DFT results

4H-carborundum, (C_Si–O_i) defect complex, 4H polytype, charge 0, C1 symmetry, local vibrational mode: the highest of 6, an asymmetric C-O-Si stretch | r²SCAN | share of the mode's kinetic energy (on the defect's O): 0.59 | share of the mode's kinetic energy (on a C 1.41 Å from the defect's O): 0.34 | share of the mode's kinetic energy (on a Si 1.61 Å from the defect's O): 0.04 | angle of the motion from the c axis (for the defect's O): 9 degrees